Calculated properties

Within DFT (LDA), VMoW2S8 (Pmm2) (+1.5% biaxial strain parallel to (010)) is found to have a density of states N(E) averaged over approximately EF ± 0.4 eV of 0.234 states/eV per atom, an E_strain of 6.901 meV atom⁻¹ and a direction-averaged in-plane stress σip (positive for tension) of 4.297 GPa.